W-Cr compound WCr (P4/nmm)
functional: HSE12s
DOS near EF (about ±0.2 eV): 0.223 states/eV per atom
average vF: 4.232 10⁵ m/s

cobalt nickel arsenide (Co₂Ni₃As₂), (010) thin film, about 11 Å thick (on the ordered crystal's own axes), with Fe for the outermost Co
functional: HSE06 hybrid DFT
DOS near EF (about ±0.2 eV): 0.299 states/eV per atom
degree of spin polarisation around EF: 10.97 %
maximum site-projected spin moment: 3.148 μB

titanium tungsten germanide (Ti₄WGe₃) (I4/mcm), (101)-oriented surface, 11.3 Å film
functional: HSE12s
DOS near EF (about ±0.2 eV): 0.532 states/eV per atom

K2IrBr6 (Fm-3m), (111) surface, 17.6 Å film
functional: DFT-LDA
DOS near EF (about ±0.2 eV): 0.965 states/eV per atom

Mn-Rh-Pt-Al compound MnRhPtAl (F4̄3m), (110)-oriented surface, 4.3 Å film
functional: HLE17
DOS near EF (about ±0.2 eV): 0.391 states/eV per atom
degree of spin polarisation around EF: -8.68 %
maximum site-projected spin moment: 4.293 μB

Cu₃O₂F₂(010) surface (P2₁/c), 6.0 Å film
functional: GGA-PBEsol
DOS near EF (about ±0.2 eV): 0.502 states/eV per atom
degree of spin polarisation around EF: -59.26 %

Zr-Ir-Rh-Ga compound Zr₃Ir₂RhGa₃ (P6̄2m)
functional: HSE06 hybrid DFT
DOS near EF (about ±0.2 eV): 0.399 states/eV per atom

YAg8 (I4/mmm), (110) surface, 12.4 Å film
functional: GGA-PBEsol
DOS near EF (about ±0.2 eV): 0.474 states/eV per atom

BaHfAu2Ga2 (P-6m2), (11-20) surface, 4.4 Å film
functional: WC
DOS near EF (about ±0.2 eV): 0.786 states/eV per atom

Ru-Ir-Co compound RuIrCo₃ (Imm2), (010)-oriented surface, 3.5 Å film
functional: r2SCAN meta-GGA
DOS near EF (about ±0.2 eV): 0.934 states/eV per atom
degree of spin polarisation around EF: -2.66 %
maximum site-projected spin moment: 1.965 μB

Ti-W-Ru compound Ti₃WRu₄ (R3̄m), (112̄0)-oriented surface, 10.8 Å film
functional: GGA-PBEsol
DOS near EF (about ±0.2 eV): 0.645 states/eV per atom

CoNi2Al4 (C2/m), (001) surface, 12.4 Å film
functional: SOGGA
DOS near EF (about ±0.2 eV): 0.603 states/eV per atom